Calculated properties

* ferroelectric lithium metaniobate (space group R3c, #161), substitutional Sc impurity at the Nb site (Sc_Nb): HSE06 (remark: this charge state isn't settled) shortest Sc–O bond length, q = +4 1.91 Å, Sc off-site displacement, q = +4 0.56 Å, shortest Sc–O bond length, q = +2 1.95 Å, Sc off-site displacement, q = +2 0.32 Å, shortest Sc–O bond length, q = +1 1.95 Å, Sc off-site displacement, q = +1 0.58 Å